DFT results

| compound | space group | theory | volume [Å³ per atom] |
|---|---|---|---|
| W3ZrSi5 | Cm | optB88-vdW | 15.4 |